Calculated properties

Crystal	Case	Method	Remark	Result
clean C54-TiSi2(001)	O atom (bonded to C and Si, and to Ti of the surface; one of 2 alike) of intact adsorbed Si(OEt)4, adsorbate coverage of 0.64 per nm²	RPBE ΔSCF on r2SCAN+rVV10 geometries	its lab check passed, but had no case like this; the thin slab distorts; the surface is metastable, as it has a lower form	O 1s binding energy (referenced to the Fermi level, calibrated to one measured line) 531.68 eV
cadmium telluride	ruthenium on the cadmium site (Ru_Cd), overall spin moment 3 μB when the defect charge is +1, 4 μB when it is 0, metastable arrangement when it is +1	r2SCAN	a lower electronic state was found; such energies were too low in their lab check	vertical emission energy for radiative electron capture at charge state +1 0.78 eV; vertical hole photoionization energy of the defect in charge state +1 0.39 eV
monoclinic hafnia	aluminum on the hafnium site neighboring yttrium on the hafnium site (Al_Hf–Y_Hf), charge -1, spin 1/2, about C1 symmetry, nucleus: Hf with 7 O at 2.07 to 2.21 Å, 3.17 Å from the atom with the most spin	DD-PBE0 on HSE06 geometries	this charge is never the stable one; the isotropic part lacks core polarization	isotropic hyperfine coupling constant of ¹⁷⁷Hf -8.37 MHz; ¹⁷⁷Hf dipolar HFC A_dip (A∥ = A_iso + 2A_dip) -0.37 MHz
Ni on the Cu site at the CSL interface between Al-terminated θ-CuAl2(001) and Ta-terminated TaN(0001) in the WC structure	solute coverage 1 atom per 1.08 nm², 3:15 coincidence cell, 15° rotation, TaN strained 0.1% and -3.7%	PBEsol	not checked against measurements; an idealized interface, with no sites tried inside the TaN	E_seg,min (from a substitutional site in bulk CuAl2, negative if bound) -0.18 eV